First-principles data

Within PBEsol on rescaled r2SCAN geometries, (111) cleavage with Y replacing Ir atoms at the fracture plane in iridium (space group Fm-3m) (Γ_Y = 3.91 nm⁻² (1 per 4 primitive 2D cells), cell charge q = 0, cleaved between atomic planes spaced by 2.22 Å) (remark: the same calculation in r2SCAN missed its lab check) is found to have a change in relaxed work of separation per Y atom (bulk-to-surface segregation energy, negative if embrittling) of -1.81 eV and a relative change in relaxed cleavage energy compared with the pristine crystal of -21.4 %.